Simulation summary

When the reaction Ru(EtCp)2 → C14H17Ru* + H* (by C-H scission; Ru(EtCp)2 = bis(ethylcyclopentadienyl)ruthenium) at a full inhibitor layer of CF3COOH (bound by CF3COOH → C2O2F3* + ½ H2; 6.1 per nm²), less one molecule per cell, on clean Cu(111) surface (A = 1.48 nm² per cell) is calculated with r2SCAN+rVV10, the qB(reacting Cu, TS) from Bader charge analysis is 0.21 e, the qB(reacting C, TS) from Bader charge analysis is -0.15 e and the qB(reacting H, TS) from Bader charge analysis is -0.18 e.
When zinc in an interstitial position (Zn_i) in B-Nb2O5 (space group C2/c, No. 15) is calculated with r2SCAN with HSE06 band edges (remark: a lower state may be missing; a further charge may be stable), the q_max (stable charge states) is 2 e and the lowest charge state that is stable is 1 e.
When a lanthanum-on-silicon antisite (LaSi) in LaSi2 (space group I41/amd, No. 141) is calculated with PBEsol + dilute-defect thermodynamics with r2SCAN vibrations (remark: not checked against measurements), the log10 of the equilibrium defect concentration per lattice site at 400 °C in the stoichiometric crystal is -39.5, the lg cd at thermal equilibrium, 400 °C, +0.2 at.% La off stoichiometry, cd per lattice site is -23.9 and the lg cd at thermal equilibrium, 400 °C, +0.2 at.% Si off stoichiometry, cd per lattice site is -44.9.
When CH3Br(ads) → CH3(ads) + Br(ads) on Si-terminated Mo3Si(110) is calculated with RPBE//rev-vdW-DF2 (remark: not checked against measurements), the energy change of the surface reaction, each species adsorbed on its own is -1.21 eV.
We ran PBEsol on HSE06 geometries on a substitutional palladium dopant (PdSi) in diamond cubic Si (charge +1, spin 1/2, about C3v symmetry, nucleus: Si with 4 Si at 2.34 to 2.35 Å, 2.34 Å from the atom with the most spin, mean of 3 alike) and found that its N↑ − N↓ in the atom's Voronoi cell is 0.021 electrons.
When the gas-phase dissociative ionization e⁻ + Zr(OiPr)2 → Zr(OiPr) + OiPr⁺ (rearranged) + 2 e⁻ is calculated with PBE0-D3(BJ)//ωB97X-D3(BJ) (remark: not checked against measurements; a ground state's spin is unsure), the 0 K thermochemical threshold energy is 10.62 eV.
We ran r2SCAN on HSE06 geometries on Ge on Si's site next to a vacancy of N in beta-Si3N4 (space group P63/m) (charge -2, spin 1/2, on the N site with 3 Si at a mean 1.74 Å, about Cs symmetry, nucleus: Si with 3 N at 1.75 to 1.80 Å and 1 Ge at 2.43 Å, 2.43 Å from the atom with the most spin, mean of 2 alike) and found that its N↑ − N↓ in the atom's Voronoi cell is 0.120 electrons.
We ran r2SCAN on an In atom (bonded to 6 O; 3.65 Å from the defect) at interstitial H (charge -1; as a hydroxyl; nearest metals In at 2.6 Å, In at 2.6 Å, Zn at 2.7 Å, Zn at 2.8 Å and Zn at 3.0 Å) in a-InGaZnO (In:Ga:Zn = 2:1:2) (remark: such values missed their lab check, which had only other elements; a learned potential made the glass; it may ionize in a larger cell; metals trap two of the electrons, and in HSE06 such forms are almost never as stable as charge +1; includes a lasting rearrangement of the glass; the sign means little, as η is near 1) and found that its ¹¹⁵In nuclear quadrupole coupling constant (C_Q) is -181 MHz and its EFG tensor asymmetry is 0.94.
We ran RPBE ΔSCF on r2SCAN+rVV10 geometries on a surface Al atom (bonded to 6 Ni and 3 Al, and to Cl of the adsorbate; 0.1 Å above the adsorbate-free surface's top heavy atom) beside intact adsorbed MoOCl4 on bare NiAl(110) (coverage 1.08 per nm²) (remark: its lab check passed, but had no case like this; may be in another magnetic state; its calibration, in a metal, may not carry over; at best metastable, as a reacted form is lower) and found that its Al 2p3/2 core-level binding energy relative to EF (calibrated against one experimental peak) is 72.86 eV.
We ran DD-PBE0 on HSE06 geometries on a hydrogen–nitrogen defect pair (H_i–N_O) in Si2N2O (space group Cmc21, No. 36) (charge -1, spin 1/2, about Cs symmetry, nucleus: H with 1 N at 1.03 Å, part of the defect, 2.42 Å from the atom with the most spin) (remark: this charge is never the stable one) and found that its A_iso(¹H) is 154 MHz, its T(¹H) (A∥ = A_iso + 2T) is 0.92 MHz and its N↑ − N↓ in the atom's Voronoi cell is 0.084 electrons.
When the dissociation step CH3NC(CH2)NCH3(a) → CH3NCNCH3(a) + CH2(a) on the Si-terminated CoSi2(111) slab with extra Si preadsorbed at an areal density of 16.1 nm⁻² (in-plane cell area 1.12 nm²) is calculated with harmonic transition-state theory on rev-vdW-DF2 (remark: this method missed its lab check on clean surfaces' barriers; the barrier may be too high, as the path starts above the reactants' lowest state; the surface itself rearranges), the log₁₀ of the forward rate constant kf (s⁻¹) at 200 °C is -6.0, the log₁₀ of the forward rate constant kf (s⁻¹) at 300 °C is -2.5, the log₁₀ of the forward rate constant kf (s⁻¹) at 400 °C is 0.0 and the log₁₀(k_−1/s⁻¹), reverse step, per site with θ = 1 for each reacting adsorbate, T = 300 °C is 6.0.
When the aqueous conversion of [Hf(C6H5O7)(OH)2(H2O)2]⁻ (capped octahedral, singlet, ligand bound by 1 alcohol O and 2 carboxyl O, protonated at carboxyl O) to [Hf(C6H5O7)(OH)2(H2O)]⁻ (octahedral, singlet, ligand bound by 1 alcohol OH and 2 carboxyl O, protonated at coordinated alcohol O) (balanced by liquid water; ligand, in any protonation state: citrate) is calculated with LC-ωPBE-D3(BJ)/SMD//B3LYP-D4 with no outer waters (remark: not checked against measurements), the standard Gibbs energy change (ΔG°, 25 °C) is -8.3 kJ/mol.